Ag7 Sn1 (space group Fm3̄m), neutral Ag vacancy (V_Ag) (next to 10 Ag and 2 Sn), supercell of 32 atoms
functional: DFT (PBEsol)
electronic DOS in a window of about ±0.4 eV centered on the Fermi energy: 0.294 states/eV per atom

C3 Hf2 Si1 W2 (space group P6₃/mmc), Nb dopant on a W site (Nb_W), Nb doping level: 25%
functional: DFT (PBEsol)
electronic DOS in a window of about ±0.4 eV centered on the Fermi energy: 0.336 states/eV per atom

Cu1 F6 Ni1 Tl2 (space group P4/mmm), Pb dopant on a Tl site (Pb_Tl), 1 out of 6
functional: DFT-LDA
remark: not the ground state
electronic DOS in a window of about ±0.4 eV centered on the Fermi energy: 0.422 states/eV per atom
spin polarization near E_F: -31.38 %
net magnetic moment of the simulation cell (spin only): 4.574 Bohr magnetons
maximum local spin moment: 1.551 Bohr magnetons

Sc2PAs (space group R-3m), neutral P vacancy, 28-atom cell
functional: HSE06 hybrid DFT
electronic DOS in a window of about ±0.4 eV centered on the Fermi energy: 0.152 states/eV per atom

Cu1 Rh3 (space group C2/m), neutral Rh vacancy (V_Rh) (site 2 of 3), supercell of 32 atoms
functional: r2SCAN meta-GGA
electronic DOS in a window of about ±0.4 eV centered on the Fermi energy: 1.401 states/eV per atom

Sb1 Sn4 Sr3 (space group I4/mcm), neutral antisite Sb on the Sn sublattice (Sb_Sn), supercell of 32 atoms
functional: DFT (PBEsol)
electronic DOS in a window of about ±0.4 eV centered on the Fermi energy: 0.452 states/eV per atom

Ge2 Pt1 Ti6 (space group P6̄2m)
functional: BEEF-vdW
electronic DOS in a window of about ±0.4 eV centered on the Fermi energy: 1.040 states/eV per atom

Au3 Pt1 (space group C2/m), neutral Au vacancy (V_Au) (site 2 of 3), supercell of 32 atoms
functional: DFT (PBEsol)
electronic DOS in a window of about ±0.4 eV centered on the Fermi energy: 0.407 states/eV per atom

La3ScZn4 (space group P4/mmm), neutral Zn vacancy (5-fold site), 32-atom cell
functional: r2SCAN+D3(BJ)-ATM
electronic DOS in a window of about ±0.4 eV centered on the Fermi energy: 0.890 states/eV per atom

Au1 Ni2 Sn2 (space group P3m1), neutral antisite Ni on the Au sublattice (Ni_Au), supercell of 30 atoms
functional: rMS-RPBEl
electronic DOS in a window of about ±0.4 eV centered on the Fermi energy: 0.423 states/eV per atom

C3 Ge3 Si5 Sn1 (space group Pmm2), B dopant on a C site (B_C) (site 1 of 3), 1 out of 12
functional: r2SCAN meta-GGA
electronic DOS in a window of about ±0.4 eV centered on the Fermi energy: 0.096 states/eV per atom

Ga2 Y1 Zn6 (space group P4/mmm), Ti dopant on an Y site (Ti_Y), 1 out of 4
functional: HSE06 hybrid DFT
electronic DOS in a window of about ±0.4 eV centered on the Fermi energy: 0.245 states/eV per atom

Co3 Ta1 (space group P6₃/mmc), Cu dopant on a Co site (Cu_Co), 1 out of 18
functional: r2SCAN meta-GGA
remark: doubtful: the average over energy may be far from the value at the Fermi level itself, and can even change the other way
electronic DOS in a window of about ±0.4 eV centered on the Fermi energy: 0.852 states/eV per atom

L12 titanium trialuminide (space group Pm3̄m), Fe dopant on an Al site (Fe_Al), 1 out of 24
functional: PBEsol+SOC
electronic DOS in a window of about ±0.4 eV centered on the Fermi energy: 0.522 states/eV per atom
maximum local spin moment: 1.533 Bohr magnetons
highest atom-resolved orbital moment m_L in absolute value: 0.065 Bohr magnetons

Al1 Ni1 Ru1 Ti1 (space group F4̄3m)
functional: HSEsol
electronic DOS in a window of about ±0.4 eV centered on the Fermi energy: 0.551 states/eV per atom

Y6In5Ga (space group Cmmm)
functional: DFT (PBEsol)
electronic DOS in a window of about ±0.4 eV centered on the Fermi energy: 0.569 states/eV per atom
isotropic shear modulus μ (Hill approximation): 24.96 GPa
E_VRH: 66.42 GPa
polycrystalline Poisson's ratio ν (Hill average): 0.331
v_L (polycrystal): 3.882 km/s
polycrystalline transverse sound velocity: 1.953 km/s

In3AsSb2 (space group C2/m)
functional: SG4
electronic DOS in a window of about ±0.4 eV centered on the Fermi energy: 0.396 states/eV per atom

Ge1 La2 Ni4 P3 (space group P4mm), neutral La vacancy (V_La) (next to 4 Ge, 4 La, 8 Ni and 6 P), supercell of 30 atoms
functional: TASK
electronic DOS in a window of about ±0.4 eV centered on the Fermi energy: 0.561 states/eV per atom

Ga1 Pt1 Si1 (space group F4̄3m)
functional: MS-PBEl
remark: doubtful
electronic DOS in a window of about ±0.4 eV centered on the Fermi energy: 0.381 states/eV per atom

C5 N1 Si5 W1 (space group P1), distant pair
functional: HSE06 hybrid DFT
electronic DOS in a window of about ±0.4 eV centered on the Fermi energy: 0.321 states/eV per atom

Lu1 Pd4 (space group I4/m)
functional: r2SCAN meta-GGA
electronic DOS in a window of about ±0.4 eV centered on the Fermi energy: 0.420 states/eV per atom

Au6 Ga1 Mg5 (space group C2/m), neutral antisite Ga on the Mg sublattice (Ga_Mg) (next to 8 Au, 2 Ga and 4 Mg), supercell of 24 atoms
functional: revTPSS
remark: doubtful
electronic DOS in a window of about ±0.4 eV centered on the Fermi energy: 0.329 states/eV per atom

Co2 Rh2 Ru1 (space group P3m1)
functional: optB88-vdW
electronic DOS in a window of about ±0.4 eV centered on the Fermi energy: 1.335 states/eV per atom
spin polarization near E_F: -8.73 %
maximum local spin moment: 1.692 Bohr magnetons

Hf2 Rh1 Ru1 (space group Fm3̄m), Pd dopant on a Rh site (Pd_Rh), 1 out of 8
functional: MS-PBEl
electronic DOS in a window of about ±0.4 eV centered on the Fermi energy: 0.711 states/eV per atom

Fe3 Ir1 Sc2 (space group R3̄m), Mn dopant on a Fe site (Mn_Fe), 1 out of 12
functional: HSEsol
electronic DOS in a window of about ±0.4 eV centered on the Fermi energy: 0.309 states/eV per atom
spin polarization near E_F: -18.77 %
net magnetic moment of the simulation cell (spin only): 27.31 Bohr magnetons
maximum local spin moment: 3.346 Bohr magnetons

Se4 Ta2 Te2 W1 (space group P3m1), neutral B at an interstitial site (Bᵢ), supercell of 36 atoms
functional: DFT-LDA
remark: doubtful: the cells may differ in a second way, such as a distortion that only some of them made, so their differences needn't come from the stated change
electronic DOS in a window of about ±0.4 eV centered on the Fermi energy: 0.486 states/eV per atom

Ru6 Si5 Ti1 (space group C2/m)
functional: DFT (PBEsol)
electronic DOS in a window of about ±0.4 eV centered on the Fermi energy: 0.186 states/eV per atom

Cd1 La1 Pd1 (space group P31m), Li dopant on a Pd site (Li_Pd) (next to 3 Cd and 6 La), 1 out of 9
functional: MS-PBEl
electronic DOS in a window of about ±0.4 eV centered on the Fermi energy: 0.716 states/eV per atom

Cu3AlS4 (space group I-42m)
functional: HSE06 hybrid DFT
electronic DOS in a window of about ±0.4 eV centered on the Fermi energy: 0.506 states/eV per atom

Hf2 S10 Ta1 Zr2 (space group P3̄m1), neutral H at an interstitial site (Hᵢ), supercell of 45 atoms
functional: r2SCAN+D3(BJ)
electronic DOS in a window of about ±0.4 eV centered on the Fermi energy: 0.291 states/eV per atom

PtPd2Ag3 (space group P-3m1), Cu substituting for Pd (next to 6 Ag and 6 Pd), 25% Cu
functional: r2SCAN meta-GGA
remark: doubtful
electronic DOS in a window of about ±0.4 eV centered on the Fermi energy: 0.442 states/eV per atom

N4 Ta1 Ti4 (space group I4/m), neutral Ta vacancy (V_Ta), supercell of 36 atoms
functional: DFT (PBEsol)
electronic DOS in a window of about ±0.4 eV centered on the Fermi energy: 0.396 states/eV per atom